Computed values

## tetragonal ordered Mg₀.₂₅Zn₀.₇₅Se (I4̄2m)
DFT (r2SCAN) results
r2SCAN-calculated ε_inf: 5.75

## cubic Pd₂AuHg intermetallic (Fm3̄m)
DFT (r2SCAN) results
second-largest principal plasma energy ħω_p as a fraction of the largest: 1
solar absorptance of a flat surface: 37 %
visible light transmittance of a film 10 nm thick: 29 %
plasmonic figure of merit −ε′/ε″ at 633 nm: 0.43
R(633 nm): 60 %
difference in reflectivity between polarization directions at a wavelength of 633 nm: 0 points

## Ag2AlBS4 (I-4)
r²SCAN+rVV10 results
κ_ph,a (300 K, r2SCAN BTE): 1.29 W m⁻¹ K⁻¹
b-axis lattice thermal conductivity at room temperature from the Boltzmann transport equation with r2SCAN: 1.29 W m⁻¹ K⁻¹
c-axis lattice thermal conductivity at room temperature from the Boltzmann transport equation with r2SCAN: 1.13 W m⁻¹ K⁻¹
Λ_50 at room temperature (phonon BTE, r2SCAN): 4.9 nm
Tr(κ_L)/3 of the isotopically pure material at room temperature (BTE, r2SCAN functional): 1.25 W m⁻¹ K⁻¹
four-phonon contribution to the total scattering rate of heat-carrying phonons at room temperature (BTE, r2SCAN): 27.9 %

## CaCd2Se3 (Cc)
at 0 K, r²SCAN results
largest linear electro-optic coefficient at constant strain: 4.76 pm/V
max. n³r^S/ε (ε parallel to the field): 6.77 pm/V
maximum clamped electro-optic figure of merit n³r: 57.8 pm/V

## orthorhombic SiSe (Cmc2₁)
r²SCAN+D4 results
E_form: -0.34 eV atom⁻¹

## (100)-oriented half-Heusler TiPdSn surface
r²SCAN+rVV10 results
surface energy: 1.93 J m-2

## tetragonal LaAg₈Al₄ intermetallic (I4/mmm)
DFT (r2SCAN) results
E_form: -0.22 eV atom⁻¹

## Y4PtAg3 (P4/mmm)
DFT (r2SCAN) results
net spin moment: 0.00 μB per atom